Computed values

HfZrSe4 (space group P21/c) was studied in PBEsol, where its shortest distance from Zr to another atom equals 2.632 Å.

ordered Hf0.5Zr0.5O2 (space group P21/c, #14) was studied in PBE, where its shortest distance from Zr to another atom equals 2.114 Å.